* aq. reaction forming Zr(OH)3(OOH) plus Zr(OH)3(NH2) from H2O2 plus Zr(OH)3(NHZr(OH)3), undissociated molecules at 1 mol/L in pure water, no explicit solvent: DLPNO-CCSD(T)/CBS//B3LYP-D4 plus ωB97M-V/SMD solvation (remark: checked against only a few measurements) change in Gibbs energy on reaction at 25 °C -83.9 kJ mol⁻¹
* D022 Al3Hf, D022 structure: TASK (remark: not checked against measurements) ρ₀λ product along a (constant mean free path approximation) 15.0 ×10⁻¹⁶ Ω m², ρ₀λ product along c (constant mean free path approximation) 15.9 ×10⁻¹⁶ Ω m², direction-averaged ρ₀λ product (constant mean free path approximation) 15.3 ×10⁻¹⁶ Ω m²
* germanium dangling bond back-bonded to three germanium atoms near the interface of HfO2 with Ge(001), 0.7 Å into the Ge from interface 2, the lower (001) face of Ge against HfO2, total charge 0, reaction: Ge• + H2 → Ge-H + H: r²SCAN+rVV10 (remark: one path at one site in one model; the released atom ends up bonded, not free; an end point may not be fully relaxed; the path dips below its end; not checked against measurements) EFS − EIS 0.32 eV
* amorphous Ga-Zn mixed oxide with a molar Ga-to-Zn ratio of 5:1, Ga atom (bonded to 4 O at 1.82 to 1.97 Å), defect-free, quenched sample 1: r²SCAN with semicore states (remark: such values missed their lab check; a learned potential made the glass) NQCC C_Q for Ga-71 23.1 MHz
* gas-phase dissociative ionization e⁻ + SiMe(OEt)2 → SiMe(OEt) + OEt⁺ (rearranged) + 2 e⁻: r²SCAN-D4//ωB97X-D3(BJ) (remark: not checked against measurements) 0 K thermochemical threshold energy 9.82 eV
* β-ZrF4(100) with one added ZrF4 unit, ligand transfer F* + TiCl4 → Cl* + TiFCl3, which hands Cl to the added Zr atom (originally bonded to 6 F), 1.54 nm² cell: HSE06-D3(BJ)//r²SCAN+rVV10 (remark: not checked against measurements) E_ads before reaction (negative = bound) -1.00 eV, reaction energy from the separated reactants to the separated products 0.06 eV, reaction energy to the adsorbed products, referenced to the separated reactants, excluding desorption -0.97 eV, energy to desorb the gaseous product 1.04 eV
* interstitial N at the (110) twin boundary in MnP-type NiSi, one solute atom per 0.68 nm²: GGA-PBEsol (remark: not checked against measurements; the fracture surfaces are metastable) Rice-Wang change in cleavage work per impurity atom (negative when embrittling), impurity at its minimum-energy site on either cleaved surface -2.15 eV
* non-crystalline SiO2 with 4.1 surface OH groups per square nanometer, NH3 adsorbed on a full inhibitor layer of acetic acid (bound by AcOH + OH* → C2H3O2* + H2O; 3.4 per nm²), 1.45 nm² cell: r²SCAN+rVV10 (remark: this method missed its lab check on layers' densities and losses; one patch of a glass that a learned potential made; the slab has a lower form) molecular adsorption energy (negative if bound) -0.53 eV
* the reaction Mo((CH3)3CN)(N(CH3)2)2* → Mo((CH3)3CN)(N(CH3)2)* + N(CH3)2* on Si-terminated tetragonal MoSi2(112): optB88-vdW//rev-vdW-DF2 (remark: this method puts whole depositions too far uphill) reaction energy with each species adsorbed separately -0.62 eV
* protolytic elimination of HCl from BCl3 + CH3OH to form BCl2OCH3 in the gas phase: PW6B95-D3(BJ)//ωB97X-D3(BJ) 298 K reaction enthalpy -67.4 kJ mol⁻¹
* initially bare amorphous HfO2, after replacing 10.0 O per nm² by S, reaction O(surface) + 1/2 S2(g) → S(surface) + 1/2 O2(g), 1.20 nm² cell: RPBE//r²SCAN+rVV10 (remark: not checked against measurements; a rebuilt layer, which a real surface needn't reach; one patch of a glass that a learned potential made; the slab may be too thin) mean energy of reaction for building up this coverage from zero 2.13 eV
* non-crystalline Al2O3 with 7.2 surface OH groups per square nanometer, reaction Mo(PhEt)2 → Mo(PhEt)* + PhEt (Mo(PhEt)2 = bis(ethylbenzene)molybdenum), 2.22 nm² cell, gas at 10 Pa: transition-state theory on HSE06-D3(BJ)//r²SCAN+rVV10 (remark: r2SCAN+rVV10 missed its lab check on sticking probabilities; a lower path may exist; one patch of a glass that a learned potential made; other bonds change too; the saddle may be that of another motion; the slab has a lower form; with estimated vibrations) log10 of the net rate per site in s⁻¹ at 150 °C, ignoring competing reactions -13.7, log10 of the net rate per site in s⁻¹ at 250 °C, ignoring competing reactions -11.3, log10 of the net rate per site in s⁻¹ at 350 °C, ignoring competing reactions -9.9, log10 of the net rate per site in s⁻¹ at 450 °C, ignoring competing reactions -8.8